Calculated properties

We ran PET-OMat-S (machine-learned potential) on MnSnPAs (I212121) (remark: not the ground state; doubtful: it relaxed to a cell whose proportions differ from the given one's by over 8%; without LO-TO splitting) and found that its top zone-centre optical mode is 297 cm^-1.

We ran GFN1-xTB (tight binding) on MoW2Se6 (P-6m2) (under an applied pressure of 1 GPa) and found that its directional harmonic mean hole mass ⟨1/mh*⟩⁻¹ is 0.693 m0.

We ran rVV10 on Fe2Sb3 (R-3c) (remark: doubtful) and found that its cell volume per atom is 20.2 Å3/atom.

We ran DFT (LDA) on Ni9Co2Fe (P4/mmm) (under an applied pressure of 2 GPa) and found that its magnetic moment per atom is 0.94 μB/atom.

We ran r²SCAN+D3(BJ) on IrCa2O4 (I4/mmm) and found that its computed Eg is 0.00 eV.

When Rh3CoP4S4 (R3) is calculated with PET-OMat-S (machine-learned potential), the shear modulus (VRH average) is 106.7 GPa, the Young's modulus (Voigt–Reuss–Hill average) is 260.4 GPa, the C11 is 292.9 GPa, the C12 is 79.58 GPa, the C13 is 96.34 GPa and the C33 is 266.1 GPa.

We ran PET-OMat-S (machine-learned potential) on Sc4AgNi2Zn (R-3m) and found that its shear modulus (VRH average) is 28.33 GPa, its Young's modulus (Voigt–Reuss–Hill average) is 76.80 GPa, its C11 is 131.2 GPa, its C12 is 69.63 GPa, its C13 is 66.03 GPa and its C33 is 130.6 GPa.

When hexagonal titanium diboride (uniaxial strain ε = +1.2% along [11-20]) is calculated with BLYP, the D(E) averaged from about 0.2 eV below to about 0.2 eV above EF is 0.151 states/eV per atom, the mean Fermi velocity ⟨vF⟩ is 4.188 10⁵ m/s, the ΔE vs. the undeformed cell is 2.194 meV/atom and the tension-positive uniaxial stress is 6.746 GPa.